Simulation summary

formula & symmetry & theory & frequency of the most intense IR-active phonon [cm-1] & integrated intensity of the strongest infrared absorption band [km/mol] & total infrared absorption intensity [km/mol] & highest polar longitudinal optical phonon frequency [cm-1] \\
\hline
CoTeO$_{4}$ & #14 & r2SCAN+U and HSE06 & 638 & 627 & 4084 & 763 \\
CaMg$_{2}$BiP & #156 & r2SCAN+rVV10 and r2SCAN & 251 & 1049 & 2276 & 333 \\
Ba2Mg3H10 & C2/m & DFT-r2SCAN & 628 & 5264 & 31863 & 1412 \\
Ca$_{3}$P$_{4}$ & #43 & DFT-r2SCAN & 241 & 597 & 2926 & 427 \\
Ca$_{6}$Ni$_{5}$O$_{15}$ & #4 & r2SCAN+U and HSE06 & 480 & 1592 & 15962 & 686 \\
SbO(PO$_{4}$) & #15 & DFT-r2SCAN & 1055 & 1563 & 5767 & 1201 \\
rhombohedral perovskite LaCuO$_{3}$ & - & PBEsol+U & 569 & 1514 & 4838 & 589 \\
strontium trisulfide & #41 & r2SCAN+rVV10 and r2SCAN & 207 & 108 & 544 & 483 \\
magnetoplumbite-type strontium hexaferrite & - & r2SCAN+U and HSE06 & 428 & 5701 & 31134 & 716 \\
TlTbP$_{2}$Se$_{6}$ & #4 & r2SCAN+rVV10 and r2SCAN & 426 & 316 & 1767 & 507 \\
SrCa$_{2}$SbN & #123 & DFT-r2SCAN & 277 & 2761 & 4986 & 418 \\
K$_{2}$NiP$_{2}$ & #63 & DFT-r2SCAN & 475 & 121 & 606 & 485 \\